- CoGa$_{4}$Al [I4/mcm]: DFT (r2SCAN) Co–Al nearest-neighbor distance 2.33 Å, Co–Ga nearest-neighbor distance 2.57 Å
- SrAg6Al2 [P4/mmm]: DFT (r2SCAN) bare conduction-electron plasma energy E$_{p}$ 5.53 eV, lowest principal unscreened plasma frequency 4.99 eV, energy of the lowest plasmon mode 7.99 eV, plasmonic FOM (−Re ε/Im ε) at 633 nm 1.5, solar absorptance α$_{s}$ (opaque) 23 %, luminous transmittance of a 10 nm thick film 37 %